one aluminum atom on an unsupported 1T-phase PtSe$_{2}$ monolayer with one selenium vacancy on the upper side, TS for passing through the sheet by r2SCAN+rVV10 => height above the mid-plane of the sheet -1.19 Å, electrons lost by Al according to Bader charge analysis 2.18 e, shortest aluminum–selenium distance 2.31 Å, shortest aluminum–platinum distance 2.49 Å, E$_{def}$ of the sheet 1.50 eV
Zn at the fcc Cu Σ5 (210)[001] symmetric tilt GB, one Cu atom replaced by solute per 0.86 nm² of GB, 1.1 Å from the boundary plane by r2SCAN meta-GGA (remark: this method missed its lab check) => energy of the segregated solute minus that of the solute on a substitutional site in bulk Cu -0.09 eV
splitting of adsorbed Ta(NH$_{3}$)I$_{5}$ into adsorbed Ta(NH$_{2}$)I$_{5}$ and one hydrogen adatom on the nitrogen-terminated (10$\bar{1}$1) plane of epsilon-phase TaN by rev-vdW-DF2 (remark: this method puts whole depositions too far uphill) => ΔE$_{r}$ (each adsorbed species calculated separately) -1.02 eV
amorphous InGaZnO$_{4}$ generated with a cooling rate of 270 K/ps, H atom (neighbours Ga at 1.79 Å (which has 4 O), In at 1.94 Å (4 O); nearest O at 2.53 and 2.64 Å) at an O vacancy holding one H (charge +1; as H on metal; the missing O was bonded to 2 In and 1 Ga; nearest metals Ga at 1.5 Å, In at 2.2 Å, In at 2.7 Å, Ga at 3.5 Å and Ga at 3.6 Å) by LAK on r2SCAN geometries (remark: such values missed their lab check, which had only other elements; a learned potential made the glass) => quadrupolar coupling C_Q(²H) 0.059 MHz, EFG asymmetry parameter η 0.18
alpha-quartz SiO2 (P3221), Mg on Si's site next to N on O's site, charge +2, C1 symmetry, atom: the defect's N, with 2 O as neighbours by r2SCAN meta-GGA => bond angle θ(O-N-O) 107 deg
atomic F adsorbate on the Si-terminated IrSi(011) slab (axis setting b < a < c) by rev-vdW-DF2 (remark: this method missed its lab check on binding energies) => harmonic free energy of adsorption at 10 Pa and 200 °C -4.49 eV, harmonic free energy of adsorption at 10 Pa and 300 °C -4.28 eV, harmonic free energy of adsorption at 10 Pa and 400 °C -4.07 eV
GaN (P6$_{3}$mc), I1 stacking fault on (0001), 3% out-of-plane compression, with work against the resulting constant stress counted in the energy by HSE06 on r2SCAN geometries (remark: not checked against measurements) => planar fault energy 45.0 mJ/m²
gas-phase reaction GaCl2(acac) → GaCl2 + acac, acac: acetylacetonato by ωB97M-V//PBE0-D3(BJ) (remark: not checked against measurements) => bond dissociation enthalpy at 298 K 430.8 kJ mol⁻¹, Gibbs energy change on reaction at 298 K and 1 bar 367 kJ mol⁻¹, Gibbs energy change on reaction at 500 K and 1 bar 322 kJ mol⁻¹, Gibbs energy change on reaction at 700 K and 1 bar 278 kJ mol⁻¹
the gas-phase dissociative electron attachment e⁻ + BCl(NEtMe) → B(NEtMe) + Cl⁻ by r2SCAN-D4//ωB97X-D3(BJ) (remark: not checked against measurements) => thermochemical threshold at 0 K 0.57 eV
Si2N2O (Cmc21), vacancy of O next to interstitial H, charge -2, spin 1/2, about C1 symmetry, nucleus: N with 3 Si at 1.68 to 1.89 Å, 1.89 Å from the atom with the most spin by PBEsol on HSE06 geometries => ¹⁴N isotropic hyperfine coupling constant 24.7 MHz, b(¹⁴N) in A∥ = a + 2b 1.70 MHz, ¹⁴N quadrupole coupling constant e²qQ/h -1.88 MHz, N↑ − N↓ in the atom's Voronoi cell 0.048 electrons
bare (110) face of NiAl, surface Al atom (bonded to 6 Ni and 2 Al, and to N of the adsorbate; 0.3 Å above the adsorbate-free surface's top heavy atom; one of 2 alike) beside intact adsorbed SiMe2(NMe2)2, θ = 1.08 nm⁻² by r2SCAN+rVV10 => shortest Al–Ni bond length 2.51 Å, longest Al-Ni bond distance 2.75 Å, shortest Al-Al bond distance 2.85 Å, longest Al-Al bond distance 2.89 Å, Al(surface)-N(adsorbate) bond distance 2.31 Å
reaction Ru(CH3)Cp(CO)2* + O* → Ru(cyclo[CCHCHCHCH])(CH3)(CO)2* + OH* on Ru(0001) by harmonic transition-state theory on r2SCAN+rVV10//rev-vdW-DF2 (remark: the same calculation in rev-vdW-DF2 missed its lab check on barriers) => base-10 logarithm of the per-site forward rate constant in s⁻¹ at 200 °C and unit coverages 0.6, base-10 logarithm of the per-site forward rate constant in s⁻¹ at 300 °C and unit coverages 2.8, base-10 logarithm of the per-site forward rate constant in s⁻¹ at 400 °C and unit coverages 4.3, lg(k$_{rev}$/s⁻¹) at 300 °C, site-normalised, unit coverages -5.7
Al(CH$_{3}$)$_{2}$ClF* → Al(CH$_{3}$)$_{2}$Cl* + F* on the Al-terminated Al$_{3}$Ta(110) surface by RPBE//rev-vdW-DF2 (remark: this method puts whole depositions too far uphill) => ΔE$_{r}$ (each adsorbed species calculated separately) 0.49 eV
monoclinic HfO$_{2}$ (P2$_{1}$/c), niobium substituting for hafnium neighboring a vacancy on the oxygen sublattice, on O bonded to 4 Hf at 2.20 Å on average, magnetization 1 μB per cell at charge -2 and 2 μB per cell at charge -3, not the lowest-energy form at charge -3 by HSE06 + one-dimensional multiphonon theory (remark: one charge would lose its carrier to a band; such values missed their lab check badly, and real capture can be far faster) => direct nonradiative multiphonon electron capture cross section at T = 300 K, initial charge state -2 3.6e-21 cm², direct nonradiative multiphonon electron capture cross section at T = 150 K, initial charge state -2 1.9e-24 cm², direct nonradiative multiphonon electron capture cross section at T = 450 K, initial charge state -2 9.2e-20 cm², electron capture coefficient C$_{n}$ at 300 K by direct multiphonon capture, initial charge state -2 3.4e-14 cm³/s, apparent activation energy for thermally activated electron capture, from σ$_{n}$(T) near 300 K, capture at charge -2 0.23 eV
In$_{2}$O$_{3}$ in the amorphous phase, O atom (bonded to 4 In; 2.63 Å from the defect) at an O vacancy holding two H (charge +2; as one H on metal and a hydroxyl; the missing O was bonded to 4 In; nearest metals In at 2.0 Å, In at 2.3 Å, In at 2.4 Å, In at 3.0 Å and In at 3.7 Å) by r2SCAN meta-GGA (remark: not checked against measurements; a learned potential made the glass; without the cell's charged background, about 0.2 eV higher per unit of positive charge; with the core hole its sign may differ) => O 1s XPS binding energy shift (initial-state approximation) referenced to the mean of all O sites in the defect-free film 0.48 eV, defect-induced initial-state shift in the O 1s binding energy of the same atom -0.04 eV
wurtzite ZnO (P63mc), N on O's site next to interstitial H, charge +1, spin 1/2, about Cs symmetry, nucleus: O with 4 Zn at 1.96 to 1.98 Å, 3.22 Å from the atom with the most spin, mean of 2 alike by r2SCAN on HSE06 geometries (remark: in a test radical the isotropic part was over 25% off the all-electron value) => isotropic part of the ¹⁷O hyperfine tensor -5.66 MHz, ¹⁷O anisotropic HFCC A$_{aniso}$ (A∥ = A$_{iso}$ + 2A_aniso) -5.49 MHz
interstitial Cu atom in a-SiOₓ (x = 1.5), E$_{F}$ at midgap by PBEsol on r2SCAN geometries (remark: not checked against measurements; the glass is a bond-switching model) => charge state with the lowest formation energy 1 e
one Ta atom on free-standing monolayer InSe with one Se vacancy in the upper face, where it lands from above, in a periodic sheet of 63 atoms by HSE06+rVV10 on r2SCAN+rVV10 geometries => top filled electronic level, measured from the vacuum level on the side where the atom sits -5.55 eV, absolute LUMO level on the vacuum scale, atom side -4.20 eV
hydroxylated α-Al$_{2}$O$_{3}$(0001) termination with 15.3 μ-OH/nm², O atom (in C10H14IrO4; bonded to C; accepting 2 H bonds from O) of the adsorbed product of the step O-H* + Ir(acac)3 → O-Ir(acac)2* + Hacac, θ = 0.73 nm⁻² by HSE06 ΔSCF on r2SCAN+rVV10 geometries (remark: not checked against measurements; the product may have lower forms) => core-level O 1s binding-energy shift (relative to O bonded to C and Ir in gaseous Ir(acac)3) -2.08 eV
activated complex in the gas-phase protolytic reaction between SnCl$_{2}$ and HCOOH that yields Sn(HCOO)Cl and HCl, S = 0 pathway by ωB97X-D3(BJ) => H-Cl distance (forming bond) 1.32 Å, H–Cl Mayer bond order (forming bond) 0.88
a-Si$_{3}$N$_{4}$ surface bearing 4.3 NH$_{2}$ groups and 4.3 NH groups per nm², reaction N-H* + WCl5 → N-WCl4* + HCl at a full inhibitor layer of acetylacetone (enol) (bound by Hacac + NH2* → C5H7O2* + NH3; 3.4 per nm²), less one molecule per cell,, 1.16 nm² surface unit cell by HSE06-D3(BJ)//r2SCAN+rVV10 (remark: not checked against measurements; its edge-sharing tetrahedra may be unusually reactive; one patch of a glass that a learned potential made; the slab has a lower form) => overall energy change of reaction from isolated reactants to isolated products -0.67 eV
clean tungsten (110) surface, reaction C3H7Si* → C3H7* + Si* at a full inhibitor layer of trichloro(propyl)silane (bound by Si(nPr)Cl3 → SiC3H7* + 3 Cl*; 1.3 per nm²), 1.48 nm² surface unit cell by optB88-vdW//r2SCAN+rVV10 (remark: r2SCAN+rVV10 missed its lab check on layers' densities and losses) => activation energy (E$_{act}$) 1.57 eV
gaseous ReH3, name: rhenium trihydride by ωB97M-V//ωB97X-D3(BJ) (remark: not checked against measurements; a ground state's spin is unsure) => first vertical ionization energy 9.00 eV, AIE 7.71 eV, EA_vert 1.49 eV
3C-GaP, silicon interstitial, charge state +2, free-carrier scattering neglected, defect concentration 1 × 10²⁰ cm⁻³ by PBEsol (partly with r2SCAN force constants) + T-matrix and Boltzmann transport (remark: the same calculation in r2SCAN missed its lab check on dopants that give free carriers; the defect's scattering is probably a little low; from a small supercell, whose images affect the defect strongly) => κ$_{ph}$ at T = 200 K 72.7 W/(m·K), κ$_{ph}$ at T = 400 K 37.6 W/(m·K), κ$_{ph}$ at T = 600 K 25.6 W/(m·K)
Si(100)-p(2×2) (clean, buckled dimers), O atom (bonded to C, and to Si of the surface; O-C 1.20 Å, O-surface Si 1.95 Å) of intact adsorbed Mo(CO)6, θ = 0.85 nm⁻² by PBEsol ΔSCF on r2SCAN+rVV10 geometries (remark: its lab check passed, but had no case like this; at best metastable, as a reacted form is lower; less sure, as electrons probably drifted into a level that the hole pulls down) => O 1s core ionization energy (relative to the vacuum level of the surface with no adsorbate, calibrated using one experimental peak) 538.67 eV
isolated neutral Cu–Cs diatomic system, ΔE = E$_{pair}$ − ΣE_atom, lowest electronic state identified by scalar-relativistic r2SCAN (remark: not checked against measurements; the basis may hold a barely bound electron too tightly) => interatomic potential at 0.4 Å 4516.7 eV
LiPt$_{7}$ (Fm$\bar{3}$m), DFT-r2SCAN optimised crystal structure by PBEsol + Boltzmann transport with a constant mean free path (remark: the same calculation in r2SCAN missed its lab check; the mean Hall coefficient's sign depends on the scattering that is assumed) => low-field Hall coefficient R$_{0}$ at T = 295 K 0.236 ×10⁻¹⁰ m³/C
cubic ZnSe, cobalt interstitial by r2SCAN with HSE06 band edges (remark: a lower state may be missing; a further charge may be stable) => max. stable charge state q 2 e, lower end of the stable charge-state range 0.00 e
substitutional Cl at the O site in a-InGaZnO with In:Ga:Zn = 2:3:1, O site originally coordinated by two Ga (1.87, 2.04 Å) and two In (2.26, 2.41 Å), Fermi level at the CBM, relative to ½Cl$_{2}$ and ½O$_{2}$ by r2SCAN meta-GGA (remark: a learned potential made the glass; not checked against measurements; one site in one model; may include the glass's own relaxation; in a larger cell the conduction band may take its electrons) => E$_{form}$, charge state -1 3.83 eV
amorphous phase of In-Ga-Zn-O with 1:3:2 cation stoichiometry, O atom (bonded to 2 Ga and 1 Zn; 3.72 Å from the defect) at an O vacancy (charge +2; the missing O was bonded to 1 In and 2 Ga; nearest metals Ga at 2.2 Å, In at 2.6 Å, Ga at 3.0 Å, Zn at 3.4 Å and In at 3.5 Å) by LAK on r2SCAN geometries (remark: such values missed their lab check; a learned potential made the glass; includes a lasting rearrangement of the glass) => ¹⁷O quadrupole coupling C_Q (eQV_zz/h) 4.84 MHz
gaseous OsMe4, name: tetramethylosmium by ωB97M-V without VV10//ωB97X-D3(BJ) => permanent dipole moment (PDM) 0.00 D
silicon at the (001) twist boundary (Σ5) of fcc rhodium, replacing Rh, 1.38 solute atoms per nm² by LAK + Landauer transport (remark: the same calculation in r2SCAN missed its lab check on pure metals' clean boundaries; may not be converged) => solute contribution to the specific grain boundary resistance 0.026 fΩ m², specific resistance 0.401 fΩ m², R̄ 49.0 %, specific Landauer conductance (per unit area) 1.223 ×10¹⁵ S/m²